Simulation summary

ordered In0.125Ga0.125Al0.75P0.5As0.5 [#44] | hybrid DFT (HSE06) | energy of mixing from InAl3P2As2 and GaAl3P2As2 in the Amm2 structure 2.257 meV/atom